First-principles data

Q: What does optB88-vdW give for YCdCu [I4mm]?
A: The cell volume per atom is 21 Å^3/atom.

Q: What does PBEsol give for Cs2AlH5 [P4/mmm]?
A: The calculated energy band gap is 2.2 eV.

Q: What does HSE06 give for tin monocarbide [P4_2/mnm] (+0.5% uniaxial strain along [001]) (remark: doubtful: the pseudopotential, basis or grid may have caused an error)?
A: The calculated energy band gap is 2.5 eV.

Q: What does SevenNet-l3i5 (machine-learned potential) give for Mg2IrPtCu4 [I4/mmm] (remark: without LO-TO splitting)?
A: The highest-frequency Γ mode without LO–TO splitting is 317 cm^-1.